{"compound": "bismuthinite (Bi2S3)", "method": "hybrid DFT (HSE06)", "calculated minimum direct energy gap [eV]": 2.00, "expt.": "Bi2S3 (Pnma): smallest direct gap = 1.7 eV (electrodeposited film)"}
{"compound": "BaU2TiN5", "space_group": "Immm", "method": "DFT (r2SCAN)", "V/N [Å³/atom]": 14.3}
{"compound": "AcAs", "space_group": "#225", "method": "HSEsol", "ΔEf [eV/atom]": -1.71}
{"compound": "F6KPd", "space_group": "#148", "method": "DFT (r2SCAN)", "ΔE for F2 release [eV per molecule]": 0.73, "mass of F2 liberated in step 1 per unit mass of starting material [%]": 7.3}